compound	space group	case	theory	remark	result
tetragonal NiPd4Pt4	I4/mmm, No. 139	-	DFT (PBEsol)	-	theoretical energy gap 0.00 eV
tetragonal ClFeMoO4	P4/nmm, No. 129	-	HSE06 hybrid DFT	not the ground state	magnetic moment 0.71 μ_B/atom
La5CoSn	P4/mmm	neutral Co-on-Sn antisite, 28-atom cell	BEEF-vdW	-	density of states within about 0.4 eV of the Fermi energy 1.378 states/eV per atom
tetragonal Ga4Mn5V	P4/mmm, No. 123	(101)-oriented surface, 11.1 Å film	WC	doubtful	E_vac − EF 3.64 eV
orthorhombic BNi3	Cmcm, No. 63	(100)-oriented surface, 6.8 Å film	DFT-LDA	-	E_vac − EF 4.98 eV
tetragonal AsIn5P4	I-4, No. 82	-	HLE16	-	CBM effective mass 0.08 m_0
monoclinic Cd3Hg2S3Se2	C2, No. 5	-	r2SCAN meta-GGA	-	cell volume per atom 27.0 A^3/atom
tetragonal GeHgTe4Tl2	I-42m, No. 121	(100)-oriented surface, 12.5 Å film	HISS+SOC	doubtful: it includes the strain energy of another functional's geometry	E_surf 0.14 J/m²
rhombohedral GaPd2Sr	R-3m, No. 166	V(Sr) (q = 0) defect (16-fold site), 48-atom cell, from the pure elements	HSE06 hybrid DFT	doubtful: it includes the strain energy of another functional's geometry	formation enthalpy 1.44 eV
hexagonal AgCuLaZn3	P-6m2, No. 187	V(Zn) (q = 0) defect, 36-atom cell	DFT (PBEsol)	-	density of states within about 0.4 eV of the Fermi energy 0.502 states/eV per atom
tetragonal CdPb2SnTe4	P4mm, No. 99	Sn(Pb) (q = 0) defect (site 2 of 2), 32-atom cell, from the pure elements	r2SCAN+SOC	doubtful: it includes the strain energy of another functional's geometry	formation enthalpy 0.29 eV
monoclinic F4LiMn	P21/c, No. 14	-	r2SCAN+rVV10	-	maximum site-projected spin moment 3.424 μB